Calculated properties

HSE06 gives BaTiPb2O6 [P4mm, No. 99] a cell parameter a of 3.968 Å, a c of 9.347 Å, a mass per unit volume of 7.850 g cm⁻³ and an average nearest-neighbor distance ⟨d_NN⟩ of 2.102 Å.